AgGaSi2As4 in I-4, no. 82 was studied in r²SCAN, where its density equals 4.96 g/cm³, its energy above competing phases equals 52 meV/atom and its cohesive energy equals 3.45 eV/atom. BeAl2GeN4 in I-42m was studied in r²SCAN, where its density equals 4.04 g/cm³, its energy above competing phases equals 38 meV/atom and its cohesive energy equals 5.41 eV/atom.